Computed values

1. W_Ga near the interface of an a-SiO2 layer on a-InGaZnO4 (model #2), 2.5 Å into the a-InGaZnO4 from interface 1: TASK (remark: one site in one model; shallow levels aren't counted; includes a wider rearrangement of the stack) lowest-formation-energy charge state with the Fermi level at the valence band edge of amorphous InGaZnO4 3 e, stable charge state at the CBM of amorphous InGaZnO4 2 e